{"compound": "Hf₂TiVO₈", "space_group": "No. 10", "method": "SevenNet-l3i5 (machine-learned potential)", "volume per atom [Å³ per atom]": 12}
{"compound": "ordered ZnS₀.₈Se₀.₂", "space_group": "No. 119", "system": "(001) biaxial strain, ε = -1.2%", "method": "Stillinger-Weber (force field)", "volume per atom [Å³ per atom]": 20}